Simulation summary

| compound | system | functional | remark | result |
|---|---|---|---|---|
| diffusive transport of argon in the bulk of ruthenium | - | DFT-r2SCAN | this method missed its lab check | sum of migration energy and any defect formation energy 3.72 eV |
| the reaction Si2H6* → SiH3SiH2* + H* on Si-terminated Mo3Si(110) precovered with 17.7 F per nm² | 1.35 nm² cell | RPBE//rev-vdW-DF2 | the surface itself rearranges; the layer rearranges into a higher form than its reference, and a lower one may exist; an adsorbed state may be short-lived | reverse barrier referenced to the products adsorbed separately 1.66 eV |